Simulation summary

compound	space group	system	functional	result
Li₂AuSn	F-43m	-	r2SCAN meta-GGA	density of states within about 0.2 eV of the Fermi level 0.244 states/eV per atom; mean Fermi velocity 10.88 10⁵ m/s
PtAuSn6Bi2	C2	-	AM05	density of states within about 0.2 eV of the Fermi level 0.429 states/eV per atom
CuCd₂ZnO₄	P3m1	-	DFT (PBEsol)	density of states within about 0.2 eV of the Fermi level 0.420 states/eV per atom; spin polarisation near the Fermi level -44.38 %; largest spin moment on one atom 0.326 μB
KAgVF₆	F-43m	fixed KNaVF₆ cell	DFT (PBE)	density of states within about 0.2 eV of the Fermi level 0.847 states/eV per atom; spin polarisation near the Fermi level 100 %; largest spin moment on one atom 1.058 μB
SiGe	P-6m2	(0001) in-plane biaxial strain of +1.6%, no out-of-plane cell relaxation	r2SCAN meta-GGA	lowest optical phonon at the zone centre (negative if imaginary) 77.81 cm⁻¹
Al2AsP	P-4m2	+3% uniaxial strain along [001]	PBE0@PBE	computed smallest direct gap 2.837 eV
Si₅C₃Ge₂	R3m	applied [0001]–[1-100] shear of +1.12%	PET-OMAD-S (machine-learned potential)	energy relative to the unstrained cell 0.307 meV/atom; shear stress 0.667 GPa
ScAlN₂	R-3m	-	r2SCAN meta-GGA	computed band gap 1.16 eV